| formula | symmetry | theory | result |
|---|---|---|---|
| ZnCd3O4 | P-43m | MACE-MPA-0+D3(BJ) (machine-learned potential) | volume 15.3 Å³ per atom |
| tetragonal RuNiAl3 | I4mm, #107 | PBEsol | lattice constant a 3.056 Å; lattice constant c 13.95 Å; density 6.139 g/cm³; mean distance to the nearest neighbour 2.509 Å; shortest distance between two atoms 2.469 Å |